Calculated properties

AuAgIn4 (space group P4/mmm) by DFT (PBEsol) (remark: without LO-TO splitting) -> highest phonon wavenumber at q = 0 (without LO–TO splitting) 151 cm^-1